Simulation summary

formula	space group	theory	result
K₂ZrI₂Cl₄	I4/mmm	r²SCAN+rVV10	field gradient Vzz (Cl) 3.43 ×10²¹ V/m²; field gradient's asymmetry (Cl) 0.57; quadrupole coupling size (Cl) 6.78 MHz; highest NQR line (Cl) 3.57 MHz
Ba₂TbNbO₆	I4/m	DFT (r2SCAN)	field gradient Vzz (Ba) -4.42 ×10²¹ V/m²; field gradient's asymmetry (Ba) 0.00; quadrupole coupling size (Ba) 25.2 MHz; highest NQR line (Ba) 12.6 MHz; field gradient Vzz (Nb) 0.198 ×10²¹ V/m²; field gradient's asymmetry (Nb) 0.00
SrHf(BO₃)₂	R-3	hybrid DFT (HSE06)	computed band gap 7.09 eV
Sr3Ce2UN6	C2/m	DFT (r2SCAN)	computed band gap with spin-orbit coupling 0.00 eV
CaAuScS₃	Cmcm	DFT (r2SCAN)	energy above hull 127 meV/atom; cohesive energy 4.71 eV/atom; density 4.70 g/cm³; formation energy with spin-orbit coupling -1.636 eV/atom
ScTe	Fm-3m	r²SCAN+rVV10	reflectance (450 nm) 23 %; reflectance (550 nm) 10 %; reflectance (633 nm) 28 %; reflectance (650 nm) 33 %
Sr₂Cu₃AgSb₄	P-4m2	DFT (r2SCAN)	mean Bader basin volume (Sr) 19.8 Å³; mean Bader basin volume (Cu) 17.0 Å³; mean Bader basin volume (Ag) 21.5 Å³; mean Bader basin volume (Sb) 30.2 Å³
Zn₂Te₂O₇	P1	DFT (r2SCAN)	shear modulus 35.1 GPa; Young's modulus 89.7 GPa; Poisson ratio 0.28; density 5.61 g/cm³; hydrostatic bulk modulus 62.6 GPa; universal anisotropy index 0.72
AlCrIrO6	P42nm	r²SCAN+U	formation energy -2.00 eV per atom
K₃Er₂TmO₆	C2/m	DFT (r2SCAN)	mean Bader charge (K) 0.81 e; mean Bader charge (Er) 2.12 e; mean Bader charge (Tm) 2.13 e; mean Bader charge (O) -1.47 e
PbTcI₆	C2/m	r²SCAN+rVV10 shifted to the HSE06 gap	refractive index at long wavelengths 2.53; electronic permittivity 6.41; refractive index at 589 nm 3.15; birefringence at long wavelengths 0.269; birefringence at 589 nm 0.285; onset of direct absorption at 1 per μm 1.70 eV
FeNbTe₅	Cmcm	r²SCAN+rVV10	sizes of spin moments (with spin-orbit coupling, Fe) 2.50 μB
SrZnPF	P4/nmm	DFT (r2SCAN)	bulk modulus 66 GPa
InMo6S8	R-3	DFT (r2SCAN)	quadrupole coupling size (Mo) 1.13 MHz; highest NQR line (Mo) 0.322 MHz
NaLiTe	Pnma	hybrid DFT (HSE06)	computed least direct gap 3.23 eV; computed band gap with spin-orbit coupling 2.98 eV; computed least direct gap with spin-orbit coupling 2.98 eV
La₃PdAu₂	Cmmm	DFT (r2SCAN)	volume 26.2 Å³ per atom